## C15 ScAl2 [Fd-3m]
DFT (r2SCAN) results
formation energy of the most stable exchange antisite pair: 2.96 eV

## SrCa3Hf4O12 [Pm]
r2SCAN+rVV10 results
bulk modulus B_0: 172 GPa

## Zr₄Zn₂N [Fd3̄m, cubic]
hybrid DFT (HSE06) results
calculated band gap: 0.00 eV

## SbAsTe₃ [C2/m, monoclinic]
r2SCAN+rVV10 results
E_f: -0.05 eV/atom